Computed values

Sr2CoIr [R3m] | r²SCAN+rVV10 | orbital-resolved DOS at E_F for Sr 4d (eV⁻¹ per Sr atom): 0.47 | orbital-resolved DOS at E_F for Co 3d (eV⁻¹ per Co atom): 0.59 | orbital-resolved DOS at E_F for Ir 5d (eV⁻¹ per Ir atom): 0.36